Computed values

r2SCAN+rVV10 gives rutile TiO₂ with 4 Ti replaced by Sb, plus 1 Ti vacancy, per 16 formula units (lowest in energy of the arrangements tried, relaxed to σij = 0, C2/m space group) (remark: not checked against measurements; the rutile cell can't hold a distortion that may lower it) an effective coordination number of Ti of 5.6, a largest displacement of Ti from its ideal site of 0.14 Å and a largest displacement of O from its ideal site of 0.11 Å.